First-principles data

* Nb3Si5C8 [P3m1, trigonal], nitrogen at the carbon position (site 4 of 8), doped with 12.5% nitrogen: MS0 average DOS within approximately ±0.4 eV of the Fermi level 0.395 states/eV per atom
* intermetallic SrPdZn [Pnma, orthorhombic]: LDA average DOS within approximately ±0.4 eV of the Fermi level 0.406 states/eV per atom
* intermetallic CoCu [P3m1, trigonal]: r2SCAN average DOS within approximately ±0.4 eV of the Fermi level 0.554 states/eV per atom, spin polarization near the Fermi level -51.55 %, largest local spin magnetic moment μ_spin 1.860 μB
* yttrium silicide YSi3 [I4/mmm, tetragonal]: optB88-vdW average DOS within approximately ±0.4 eV of the Fermi level 0.372 states/eV per atom
* intermetallic Mg3PdAl3Sn2 [P-62m, hexagonal]: r2SCAN average DOS within approximately ±0.4 eV of the Fermi level 0.225 states/eV per atom
* intermetallic Fe13Co2Ni [P4/mmm, tetragonal]: MS-PBEl average DOS within approximately ±0.4 eV of the Fermi level 0.608 states/eV per atom, spin polarization near the Fermi level -20.84 %, largest local spin magnetic moment μ_spin 2.711 μB
* La4SbTe7 [P-4m2, tetragonal], neutral missing tellurium atom (site 3 of 5), 24 atoms per supercell: HSE06 average DOS within approximately ±0.4 eV of the Fermi level 0.135 states/eV per atom
* SrMgCu2 [P63/mmc], neutral Sr vacancy, 32-atom cell: r2SCAN-L average DOS within approximately ±0.4 eV of the Fermi level 0.467 states/eV per atom
* scandium zirconium sulfide ScZrS [P4/nmm, tetragonal], antimony at the scandium position, 1 of 8 replaced: r2SCAN average DOS within approximately ±0.4 eV of the Fermi level 0.624 states/eV per atom
* Ca3MgPd8 [Cm]: HSE06 average DOS within approximately ±0.4 eV of the Fermi level 0.375 states/eV per atom
* Ti3Mo3Al2 [R32]: PBEsol average DOS within approximately ±0.4 eV of the Fermi level 1.094 states/eV per atom
* Sc6GeSe2S3 [C2/m, monoclinic], neutral missing selenium atom, 36 atoms per supercell: PBEsol average DOS within approximately ±0.4 eV of the Fermi level 0.453 states/eV per atom